First-principles data

We ran HSE06 on the B_Si–O_i complex in 4H-carborundum [P63mc] (4H polytype, charge 0, spin 1/2, on the hexagonal site of Si, about C1 symmetry, nucleus: C with 1 O at 1.44 Å and 3 Si at 1.86 to 1.88 Å, 3.62 Å from the atom with the most spin) and found that its A_iso(¹³C) is 11.4 MHz, its b(¹³C) (where A∥ = a + 2b) is 3.46 MHz, its N↑ − N↓ in the atom's Voronoi cell is 0.022 electrons, its l = 0 projected spin population in the atom's PAW sphere is 0.002 electrons and its p-orbital spin population in the atom's PAW sphere is 0.014 electrons.

We ran HSE06 on a vacancy of C in C [Fd-3m] (charge -2, spin 1, about C3v symmetry, nucleus: C with 3 C at 1.49 to 1.50 Å, with the most spin, mean of 3 alike) and found that its A_iso(¹³C) is 139 MHz, its b(¹³C) (where A∥ = a + 2b) is 27.9 MHz, its N↑ − N↓ in the atom's Voronoi cell is 0.524 electrons, its l = 0 projected spin population in the atom's PAW sphere is 0.047 electrons and its p-orbital spin population in the atom's PAW sphere is 0.308 electrons.